First-principles data

Q: What does TASK give for V_In near the HfO₂/In-terminated InAs(001) interface (6.7 Å into the InAs from interface 2, the lower cation-terminated (001) face of InAs against HfO2, at a site bonded to 4 As) (remark: one site in one model; a metastable level in HSE06; the defect moves or rebonds away from this site; the same calculation in HSE06 missed its lab check)?
A: The transition level above valence band of InAs (+3/+2) is 0.28 eV.